Q: What does r2SCAN meta-GGA give for Sn on Si's site next to interstitial Li in alpha-quartz SiO2 (space group P3221) (charge +1) (remark: such values missed their lab check)?
A: The initial-state O 1s BE shift vs. the perfect crystal (avg. of 2 atoms, 1.4 Å from defect center) is 1.33 eV, the initial-state Si 2p BE shift vs. the perfect crystal (avg. of 2 atoms, 2.8 Å from defect center) is 0.79 eV, the initial-state O 1s BE shift vs. the perfect crystal (avg. of 2 atoms, 2.9 Å from defect center) is 1.08 eV, the initial-state O 1s BE shift vs. the perfect crystal (avg. of 2 atoms, 3.2 Å from defect center) is 1.42 eV, the initial-state O 1s BE shift vs. the perfect crystal (avg. of 2 atoms, 3.6 Å from defect center) is 0.81 eV and the initial-state Si 2p BE shift vs. the perfect crystal (avg. of 2 atoms, 3.8 Å from defect center) is 0.62 eV.

Q: What does r2SCAN with semicore states give for a Zn atom (bonded to 5 O at 2.01 to 2.13 Å) in InGaZnO4 (amorphous, low density, 5.24 g/cm³) (non-defective cell, melt-quench realization 4) (remark: such values missed their lab check; a learned potential made the glass)?
A: The QCC C_Q for Zn-67 is 22.4 MHz.